PET-OMat-S (machine-learned potential) predicts that Bi2PtNi in P-3m1, #164 has a lowest optical phonon at the zone centre (negative if imaginary) of 82.06 cm⁻¹.

PET-OMat-S (machine-learned potential) predicts that the (110) facet of AlRhIrMg in F-43m, #216 (8.5 Å film) has a surface energy of 1.8 J/m2.

DFT-LDA gives a P_N center (site 2 of 8) in CrMo5W2N8 in P3m1, #156 (12.5% P) a density of states within about 0.4 eV of the Fermi level of 0.479 states/eV per atom.

HSE06 hybrid DFT predicts that the (100) facet of KH2NiPO5 in Pmn21, #31 (11.0 Å film) has a calculated band gap of 4.5 eV.

HSE06 hybrid DFT gives SnPt2Sr2 in C2/c, #15 (remark: doubtful: it includes the strain energy of another functional's geometry) an energy of formation of -0.9 eV/atom.

HSE06 hybrid DFT gives Pt3Rb2S4 in Fmmm, #69 a calculated widest gap near the Fermi level of 2.425 eV and a calculated gap between filled and empty levels of 2.425 eV.

TASK predicts that the (001) facet of FeCa4O5 in I4/m, #87 (9.4 Å film) has an electron affinity of 0.3 eV.

optPBE-vdW gives the (10-10) surface of TiPd2In in P63/mmc (3.8 Å film) a density of states within about 0.2 eV of the Fermi level of 1.412 states/eV per atom.

HSE03 gives the (010) facet of GeSi5 in P21/m, #11 (7.7 Å film, hydrogen-capped) a calculated smallest direct gap of 1.677 eV.

Experiment gives LiIO3 (P63) a band gap of 4.37 eV (298 K). HSE06@PBE gives alpha-LiIO3 a calculated band gap of 4.6 eV.

r2SCAN meta-GGA gives the (10-10) facet of SnInPt4Ba2 in P-3m1, #164 (8.0 Å film) a mean distance to the nearest neighbour of 2.766 Å, a distance between the film's outermost nuclei of 6.407 Å and a shortest distance between two atoms of 2.619 Å.

r2SCAN meta-GGA gives a (101) surface slab of TiHfSi (about 10 Å thick (on the ordered crystal's own axes)) a work function of 3.2 eV.

PET-MAD-S 1.6 (machine-learned potential) predicts that SnAg6Ca3Si5 in Fmm2, #42 has an energy of formation of -0.3 eV/atom.

HISS gives a nanosheet of AsSeCl in P63mc, #186 (2 layers) a calculated band gap of 1.1 eV.

DFT (PBEsol) gives a Pb_As center in CdAs2 in I4122, #98 (1 in 16) (remark: doubtful) a substitution energy of 1.2 eV.

DFT (PBEsol) gives a Ge_Ga center in GaNiCoHf in F-43m, #216 (1 in 8) a substitution energy of 0.1 eV.

r2SCAN meta-GGA predicts that the (110) surface of CoNiCu3 in I4mm (7.0 Å film) has a work function of 4.6 eV.

DFT (PBEsol) predicts that the (001) facet of monoclinic NbAlO4 (6.2 Å film) has a surface energy of 0.8 J/m2.

HISS gives the (10-10) facet of Ga3RhIr2Zr3 in P-62m, #189 (6.2 Å film) (remark: doubtful: it includes the strain energy of another functional's geometry) a surface energy of 2.4 J/m2.

r2SCAN meta-GGA gives Sb substituting for N (site 2 of 4) in Ga5AlN4As2 in Cm (1 in 12) a substitution energy of 1.5 eV.

r2SCAN meta-GGA gives ordered HgSe0.5Te0.5 in I-42m, #121 an energy of formation of -0.2 eV/atom.

r2SCAN+rVV10 predicts that a neutral Nb_Al center (next to 8 Al, 2 Mo and 2 Ta) in Al9MoNbTa in Cm, #8 (36-atom cell) has a density of states within about 0.4 eV of the Fermi level of 0.276 states/eV per atom, a spin polarisation near the Fermi level of 1.04 %, a net spin moment of the cell of 0.574 μB and a largest spin moment on one atom of 0.208 μB.

PET-MAD-S 1.6 (machine-learned potential) predicts that Ga2Cu3Y2 in C2/m, #12 has a volume of 18 Å³/atom.

r2SCAN meta-GGA gives a N_C center (next to 4 W) in TiW2SiC4 in P3m1, #156 (1 in 16) (remark: doubtful: the average over energy may be far from the value at the Fermi level itself, and can even change the other way) a density of states within about 0.4 eV of the Fermi level of 0.392 states/eV per atom.

r2SCAN meta-GGA gives a neutral H_i center in In2Sc2Y3N7 in R3m, #160 (42-atom cell) a calculated widest gap near the Fermi level of 1.264 eV and a calculated gap between filled and empty levels of 0.000 eV.

HISS predicts that the (010) facet of GaAuZr in Pnma, #62 (8.0 Å film) has a calculated band gap of 0.0 eV.

HSE06 hybrid DFT gives a Sb_As center in AlAsO4 in P21, #4 (1 in 8) a calculated widest gap near the Fermi level of 5.861 eV and a calculated gap between filled and empty levels of 5.861 eV.

DFT (PBEsol) gives ZrAsS in Immm, #71 (remark: without LO-TO splitting) a top optical phonon of 318 cm-1.

DFT (PBEsol) gives the (100) facet of Au6Zr2Sc in C2/m, #12 (6.5 Å film) a surface energy of 2.0 J/m2.

r2SCAN meta-GGA predicts that the (100) surface of Ti3Se in I-4 (10.1 Å film) has a mean distance to the nearest neighbour of 2.561 Å, a distance between the film's outermost nuclei of 9.648 Å and a shortest distance between two atoms of 2.493 Å.

MACE-MPA-0 (machine-learned potential) gives a Sb_Se center in ordered GeS0.5Se0.5 in P3m1, #156 (1 in 9) (remark: doubtful: it includes the strain energy of another functional's geometry) a substitution energy of 1.0 eV.

HSE06 hybrid DFT predicts that a Pt_Ir center (site 1 of 3) in Ir5Sc6Mg in C2/m, #12 (1 in 10) has a density of states within about 0.4 eV of the Fermi level of 0.242 states/eV per atom.